DFT results

GGA-PBEsol run on magnesium copper phosphide MgCuP (space group P6₃mc), (112̄0) surface plane, 5.9 Å thick film (remark: doubtful: the cells may differ in a second way, such as a distortion that only some of them made, so their differences needn't come from the stated change) finished: VBM depth below vacuum = 4.77 eV
GGA-PBEsol run on gallium aluminum arsenide Ga₄Al₃As₇ (space group C2), V_Al× defect (site 1 of 2), 28-atom supercell, referenced to the pure elements finished: formation enthalpy = 3.65 eV
GFN1-xTB (tight binding) run on WTiMo2Se8 (space group Imm2), neutral Se vacancy (site 3 of 4), 24-atom cell finished: DOS within ~0.4 eV of EF = 0.495 states/eV per atom
r2SCAN+D3(BJ) run on Sc₆Ru₅Sn intermetallic (space group Immm), (001) surface plane, 20.3 Å thick film finished: theoretical band gap = 0.00 eV
HSE12 run on In₂Al₂PSb₃ (space group Cmm2) finished: theoretical band gap = 1.10 eV
HSE03 run on strontium palladium zinc silicide Sr₂Pd₄ZnSi₃ (space group P4̄m2) finished: B0 = 97 GPa
LDA run on copper titanium chromium sulfide Cu₂Ti₃CrS₈ (space group R3̄m) (remark: not the ground state) finished: DOS within ~0.4 eV of EF = 0.443 states/eV per atom, maximum site-projected spin moment = 2.783 Bohr magnetons
MACE-MPA-0 (machine-learned potential) run on hafnium iron boride HfFe₅B₂ (space group Immm) finished: Hill shear modulus = 93.41 GPa, E_Hill = 240.9 GPa, isotropic Poisson ratio (VRH) = 0.290
SevenNet-l3i5 (machine-learned potential) run on FeRuPd₆Ni₄ intermetallic (space group C2/m) finished: B0 = 171 GPa
r²SCAN run on iron aluminum germanide FeAlGe (space group P4₂/mmc), Ni_Fe defect, 1 out of 8 finished: DOS within ~0.4 eV of EF = 0.559 states/eV per atom
r2SCAN+D3(BJ)-ATM run on NaO (space group Cmce) finished: formation energy from the elements = -1.23 eV/atom [experiment: Na2O2 (P-62m): formation enthalpy = -510.9 kJ/mol (298 K)]
evGW@r2SCAN run on TiRuO3 (space group R-3), neutral O vacancy, 40-atom cell finished: theoretical largest energy gap near the Fermi level = 1.256 eV, theoretical HOMO-LUMO energy gap ΔEHL = 1.256 eV